First-principles data

[r²SCAN] Ti at the Σ13 (431)[-111] symmetric tilt grain boundary in bcc Mo, substituting for Mo 1.7 Å from the boundary plane, one solute atom per 1.01 nm² (remark: this method missed its lab check): segregation energy from a substitutional site in bulk Mo (negative if bound) = 0.20 eV
[r²SCAN] amorphous InGaZnO4 (cooled at 270 K/ps), O atom (neighbours Zn at 1.88 Å (which has 4 O), Zn at 1.96 Å (4 O), Zn at 2.00 Å (3 O), Zn at 2.02 Å (4 O); 3.57 Å from the defect) at an O vacancy holding one H (charge -1; as H on metal; the missing O was bonded to 1 In, 1 Ga and 2 Zn; nearest metals Zn at 1.7 Å, Zn at 1.8 Å, Ga at 1.8 Å, In at 2.6 Å and Zn at 3.3 Å) (remark: not checked against measurements; a learned potential made the glass; it may ionize in a larger cell; metals trap two of the electrons, and in HSE06 such forms are almost never as stable as charge +1; without the cell's charged background, about 0.2 eV higher per unit of positive charge; with the core hole its sign may differ): initial-state O 1s binding-energy shift (relative to its element's mean in the defect-free film) = -0.13 eV, initial-state O 1s binding-energy shift (relative to the same atom without the defect) = -0.58 eV
[LAK on r2SCAN geometries] amorphous In-Ga-Zn oxide (In:Ga:Zn = 4:2:3), H atom (of a hydroxyl; nearest O at 0.971 and 1.99 Å; its O has Zn at 1.93 Å (which has 4 O), Zn at 2.02 Å (5 O), Zn at 2.38 Å (5 O)) at interstitial H (charge -1; as a hydroxyl; nearest metals Zn at 2.4 Å, Zn at 2.4 Å, Ga at 2.5 Å, Zn at 2.6 Å and Ga at 2.8 Å) (remark: such values missed their lab check, which had only other elements; a learned potential made the glass; it may ionize in a larger cell; metals trap two of the electrons, and in HSE06 such forms are almost never as stable as charge +1): quadrupole coupling C_Q of ²H = 0.271 MHz, field-gradient asymmetry η = 0.07
[PBEsol on r2SCAN+rVV10 geometries] (110)-oriented rock-salt SrO/BaO superlattice, 1/1 cation monolayers per period, no external stress, P4mm phase, a ≤ b in pseudocubic notation (remark: not checked against measurements): mean Born effective charge of O along a = -2.61 e, mean Born effective charge of O along b = -2.61 e, mean Born effective charge of O along c = -2.59 e
[LAK on r2SCAN geometries] non-crystalline In–Ga–Zn oxide with [In]:[Ga]:[Zn] = 5:1:3, O atom (bonded to 2 In and 2 Zn; 3.58 Å from the defect) at interstitial H (charge -1; as H on metal; nearest metals Zn at 1.7 Å, In at 1.7 Å, Zn at 2.5 Å, In at 3.1 Å and In at 3.3 Å) (remark: such values missed their lab check; a learned potential made the glass; usually not the lowest form at this charge): quadrupole coupling C_Q of ¹⁷O = 2.04 MHz
[r2SCAN+rVV10] m-ZrO₂ (011) slab in vacuum (P21/c, 8 cation layers), adsorbate: O as peroxide, atoms added per face per cell: 1, cell area: 38 Å² (remark: not checked against measurements): change from the bulk in the spacing between cation layers 1 and 2 (counted from the surface, mean of both faces) = -9.6 %, change from the bulk in the spacing between cation layers 2 and 3 (counted from the surface, mean of both faces) = 2.1 %, change from the bulk in the spacing between cation layers 3 and 4 (counted from the surface, mean of both faces) = -0.5 %, change from the bulk in the spacing between cation layers 4 and 5 (counted from the surface, mean of both faces) = 0.3 %
[rev-vdW-DF2] the reaction AlH(CH3)I* → AlH(CH3)* + I* on Al-terminated θ-CuAl2(001) (remark: this method missed its lab check; an earlier saddle may be higher): activation barrier from the adsorbed reactant = 0.13 eV, energy of the transition state relative to the gas-phase reactant = -1.75 eV
[scalar-relativistic ωB97M-V] fluorine–cobalt neutral-atom pair in isolation, state: lowest found, energy reference: free atoms (remark: not checked against measurements): interaction energy (0.4 Å apart) = 952.7 eV, interaction energy (0.45 Å apart) = 659.6 eV, interaction energy (0.5 Å apart) = 464.9 eV, interaction energy (0.6 Å apart) = 245.4 eV, interaction energy (0.7 Å apart) = 139.6 eV, interaction energy (0.8 Å apart) = 83.08 eV
[r2SCAN + SOC + Boltzmann transport with a constant relaxation time] Cu₅Sn₂S₇ (C2, #5), relaxed using the r2SCAN functional, b the shortest axis and a the longest (remark: the same calculation in r2SCAN missed its lab check on Hall coefficients for a constant mean free path): ordinary weak-field Hall coefficient at 295 K (negative if electron-like) (averaged over directions) = 13.5 ×10⁻¹⁰ m³/C
[transition-state theory on optB88-vdW//r2SCAN+rVV10] amorphous Al2O3 with 7.2 OH per nm², tetrakis(dimethylamido)molybdenum adsorbed on a full inhibitor layer of aniline (bound by aniline + OH* → C6H6N* + H2O; 4.5 per nm²), 1.11 nm² cell (remark: not checked against measurements; one patch of a glass that a learned potential made; the slab has a lower form; with estimated vibrations): log10 of the rate constant of molecular desorption in s⁻¹ (150 °C) = 9.5, log10 of the rate constant of molecular desorption in s⁻¹ (250 °C) = 11.3, log10 of the rate constant of molecular desorption in s⁻¹ (350 °C) = 12.5
[harmonic transition-state theory on rev-vdW-DF2] Ta(NH)Br₂_ads → Ta(HBr)NBr_ads on TaN(10-11) (ε phase, N surface termination) (remark: this method missed its lab check on barriers; only an estimate, as no saddle converged): log10 of the forward rate constant in s⁻¹ (200 °C) = -11.8, log10 of the forward rate constant in s⁻¹ (300 °C) = -7.3, log10 of the forward rate constant in s⁻¹ (400 °C) = -4.1, log10 of the backward rate constant in s⁻¹ (300 °C) = 10.9
[HSE06 + Boltzmann transport with a constant mean free path] Heusler LiAg2In (Fm-3m), r2SCAN structure (remark: not checked against measurements): transverse orbital magnetoresistance Δρ/ρ (averaged over three axes, with field times mean free path at 100 T nm) = 0.87 %, transverse orbital magnetoresistance Δρ/ρ (averaged over three axes, with field times mean free path at 1000 T nm) = 21 %, longitudinal orbital magnetoresistance Δρ/ρ (averaged over three axes, with field times mean free path at 100 T nm) = 0.30 %, longitudinal orbital magnetoresistance Δρ/ρ (averaged over three axes, with field times mean free path at 1000 T nm) = 9.5 %
[r²SCAN] non-crystalline In–Ga–Zn oxide with [In]:[Ga]:[Zn] = 2:1:1, O atom (neighbours Ga at 1.91 Å (which has 4 O), Zn at 1.96 Å (4 O), In at 2.24 Å (6 O), In at 2.33 Å (6 O); 2.3 Å from the defect) at an O vacancy (charge +2; the missing O was bonded to 1 In and 2 Ga; nearest metals In at 2.0 Å, Ga at 2.6 Å, Ga at 2.7 Å, Zn at 3.1 Å and Zn at 3.3 Å) (remark: not checked against measurements; a learned potential made the glass; without the cell's charged background, about 0.2 eV higher per unit of positive charge; with the core hole its sign may differ): initial-state O 1s binding-energy shift (relative to its element's mean in the defect-free film) = 0.58 eV, initial-state O 1s binding-energy shift (relative to the same atom without the defect) = 0.84 eV
[r2SCAN+rVV10//rev-vdW-DF2] reaction cyclo[C(CC)CCCHCHCH]* → cyclo[C(C)CCCHCHCH]* + C* on Ru(10-15) (remark: not checked against measurements): reaction energy (each species adsorbed separately) = -0.20 eV
[binary-encounter-Bethe (BEB) theory on Hartree-Fock orbitals with an ωB97M-V threshold] gaseous Rh(acac)(C2H4)2, name: (acetylacetonato)bis(ethylene)rhodium (remark: not checked against measurements; Hartree-Fock's electronic state may differ from DFT's): total electron-impact ionization cross section at 8 eV = 0.141 Å², total electron-impact ionization cross section at 10 eV = 0.642 Å², total electron-impact ionization cross section at 12 eV = 1.84 Å², total electron-impact ionization cross section at 15 eV = 4.41 Å², total electron-impact ionization cross section at 20 eV = 10.3 Å², total electron-impact ionization cross section at 30 eV = 19.7 Å²
[rev-vdW-DF2] Hf(HCl)(NH₂)Cl₃(a) → Hf(NH₂)Cl₃(a) + HCl(a), HfN(100), Hf/N termination (remark: the program warned about an electronic state; freeing the products takes more than this barrier; a reactant or product has no intact minimum): Hf-Cl distance in the transition state (breaking bond) = 4.20 Å, magnitude of the transition state's imaginary frequency (rigid slab) = 18 cm-1, net Bader charge on the adsorbate in the transition state = -0.87 e, zero-point correction to the forward barrier = 0.00 eV